At the DFT (r2SCAN) level, Nb$_{3}$RhN (space group Cmcm, No. 63) shows a cell volume per atom of 14.6 A^3/atom.

According to hybrid DFT (HSE06), Bi5Fe2O12 (space group C2/m) has a computed min. direct gap of 0.65 eV.

According to hybrid DFT (HSE06), Mg2CdWN4 (space group Pmn21) has a computed min. direct gap of 3.93 eV, a computed band-gap energy (incl. SOC) of 3.56 eV and a computed smallest same-k valence-to-conduction gap with SOC of 3.93 eV.

According to DFT (r2SCAN), Sr$_{2}$NiRh (space group Amm2, No. 38) has a net magnetization of 0.00 Bohr magnetons per atom.

According to r2SCAN+SOC, NaLiGeF$_{6}$ (space group P312, No. 149) has an electronic band gap at the r2SCAN+SOC level of 7.37 eV.

According to DFT (r2SCAN), Fe$_{3}$Ni$_{4}$ (space group I4/mmm, No. 139) has a reflectance (λ = 450 nm) of 57 %, a reflectance (λ = 550 nm) of 61 %, a reflectance (λ = 633 nm) of 63 % and a reflectance (λ = 650 nm) of 63 %.

According to DFT (r2SCAN), HfPd$_{6}$Pt (space group P4/mmm, No. 123) has a resistivity × MFP, worst axis of 12.9 ×10⁻¹⁶ Ω m².

According to DFT (r2SCAN), ThSiSe (space group I4/mmm) has an electric field gradient (EFG) V$_{zz}$ at thorium nuclei of 8.97 ×10²¹ V/m², an EFG asymmetry (Th) of 0.00, an unsigned quadrupole coupling constant (QCC) of Th of 674 MHz, a highest-frequency Th NQR line of 202 MHz, an electric field gradient (EFG) V$_{zz}$ at silicon nuclei of -8.05 ×10²¹ V/m² and an EFG asymmetry (Si) of 0.54.